r2SCAN+rVV10 predicts that a SrHfO3(010) [Pnma]/Au(100) [Fm-3m] junction (remark: this method missed its lab check) has an electronic permittivity of the film along the normal of 4.09.
r2SCAN with HSE06 band edges gives the AlGaN2(10-10)/ReO3 interface (remark: this method failed its lab check) an electron barrier of 0.66 eV and a hole barrier of 3.52 eV.